At the DFT (PBEsol) level, the (114) facet of Zn2Pd5Pr (I4/mmm, No. 139) shows a work function of 4.2 eV.